DFT results

r²SCAN run on InGaZnO4 in a low-density amorphous state at 4.75 g/cm³, O atom (bonded to 2 In and 2 Zn; 2.97 Å from the defect) at an O vacancy (charge +2; the missing O was bonded to 1 In and 3 Zn; nearest metals In at 2.0 Å, Zn at 2.0 Å, Zn at 2.3 Å, Zn at 3.1 Å and Zn at 3.2 Å) (remark: such values missed their lab check; a learned potential made the glass; the sign means little, as η is near 1) finished: electric quadrupole coupling constant C_Q of the O-17 nucleus = 2.53 MHz, electric-field-gradient (EFG) asymmetry η = 0.99